* monoclinic CdAl5 (space group P2/m), (001) surface, 7.2 Å slab: WC density of states within about 0.2 eV of the Fermi energy 0.466 states/eV per atom
* IrCuAl4 (space group I422), (100) surface, 6.1 Å film: vdW-DF-cx density of states within about 0.2 eV of the Fermi energy 0.395 states/eV per atom
* trigonal HfSTe (space group P3m1), two-dimensional crystal, 1L nanosheet: LDA (VWN) density of states within about 0.2 eV of the Fermi energy 0.246 states/eV per atom
* MnTe2 (space group Fd-3m), (001) surface, 8.2 Å film: DFT (PBE) density of states within about 0.2 eV of the Fermi energy 0.420 states/eV per atom, spin polarization near EF 60.58 %, maximum local spin moment 3.297 Bohr magnetons
* TaWSi4 (space group Cmmm): revPBE density of states within about 0.2 eV of the Fermi energy 0.234 states/eV per atom
* RuMnO4 (space group Cmmm), (010) surface, 12.8 Å film: DFT (PBE) (remark: doubtful: the run may have ended in a false, metastable or unconverged electronic or spin state) density of states within about 0.2 eV of the Fermi energy 0.567 states/eV per atom, spin polarization near EF 17.43 %
* W2GeSi3 (space group Amm2), (010) surface, 9.2 Å film: r2SCAN meta-GGA (remark: doubtful) density of states within about 0.2 eV of the Fermi energy 0.426 states/eV per atom
* tetragonal tungsten silicide, (101) surface, 6.0 Å slab: AM05 density of states within about 0.2 eV of the Fermi energy 0.652 states/eV per atom
* TaWGe2Si2, (100) thin film, ≈8-Å-thick layer with the outermost Ge substituted by C, indices in the ordered crystal's lattice basis: DFT (PBE) (remark: doubtful) density of states within about 0.2 eV of the Fermi energy 0.526 states/eV per atom
* TaW (space group Pm-3m): DFT-LDA density of states within about 0.2 eV of the Fermi energy 0.707 states/eV per atom, ⟨vF⟩ 6.973 10⁵ m/s
* tetragonal SrPdCdGa2 (space group P4/nmm), (100) surface, 6.6 Å slab: DFT (PBE) (remark: doubtful) density of states within about 0.2 eV of the Fermi energy 0.553 states/eV per atom
* tetragonal Nb3Ga2 (space group P4/mbm), (100) surface, 10.4 Å slab: DFT (PBE) density of states within about 0.2 eV of the Fermi energy 0.774 states/eV per atom
* L12 AuCu3, (111) surface, 8.6 Å slab: DFT (PBEsol) density of states within about 0.2 eV of the Fermi energy 0.301 states/eV per atom
* rhombohedral RuIr (space group R-3m), (11-20) surface, 6.7 Å slab: DFT (PBE) density of states within about 0.2 eV of the Fermi energy 1.282 states/eV per atom
* cubic Ag (metallic silver) (space group Fm-3m), (001) surface, 4.1 Å slab: DFT (PBE) density of states within about 0.2 eV of the Fermi energy 0.344 states/eV per atom
* alpha-Bi2Pd, (010) surface, 6.4 Å slab: DFT (PBEsol) density of states within about 0.2 eV of the Fermi energy 0.558 states/eV per atom